{"formula": "TiWNi4", "sg": "F-43m, no. 216", "xc": "SCAN", "net magnetization [μ_B/atom]": 0.40}
{"formula": "Cu3Zn", "sg": "Pm-3m", "xc": "GGA-PBEsol", "remark": "doubtful", "mean density of states in a window of roughly ±0.2 eV centred on E_F [states/eV per atom]": 0.282}
{"formula": "AlV", "sg": "P-6m2", "case": "+0.75% biaxial strain in the (0001) plane", "xc": "DFT-LDA", "mean density of states in a window of roughly ±0.2 eV centred on E_F [states/eV per atom]": 0.694, "strain energy E_s [meV atom⁻¹]": 1.786, "average in-plane normal stress (+ tensile, − compressive) [GPa]": 2.614}
{"formula": "HoCo4B4", "sg": "P4_2/nmc, no. 137", "xc": "GGA-PBE", "average volume per atom [Å^3/atom]": 9.7}